Computed values

Sr2AuAs [R-3m, rhombohedral]
functional: MACE-MPA-0 (machine-learned potential)
bulk modulus: 31 GPa

W2Al [I4/mcm, tetragonal]
functional: PET-MAD-S 1.6 (machine-learned potential)
bulk modulus: 225 GPa

ordered InAs0.6Sb0.4 [R3m, rhombohedral]
functional: PET-OMAD-S (machine-learned potential)
bulk modulus: 46 GPa

MgGePAs [R3m, rhombohedral]
functional: PET-OMat-S (machine-learned potential)
bulk modulus: 48 GPa

ScGa2AlN4 [Amm2]
functional: DFT (PBEsol)
bulk modulus: 175 GPa

ordered Ta2.5Nb0.5Si [P-4m2, tetragonal]
functional: DFT (PBEsol)
bulk modulus: 208 GPa

MoV2TaC4 [Pmm2, orthorhombic]
functional: PET-OMAD-S (machine-learned potential)
bulk modulus: 299 GPa

Zr4C5 [I4/m, tetragonal]
functional: DFT (PBEsol)
bulk modulus: 175 GPa

SrAgPtSi2 [I-4m2, tetragonal]
functional: HSE06 hybrid DFT
bulk modulus: 102 GPa

BiRhF6 [R-3, rhombohedral]
functional: DFT (PBEsol)
bulk modulus: 22 GPa

Zn2La2CuAgP4 [Cm, monoclinic]
functional: DFT (PBEsol)
bulk modulus: 91 GPa

Ba2Ag2S2Se [C2/m, monoclinic]
functional: DFT (PBEsol)
bulk modulus: 45 GPa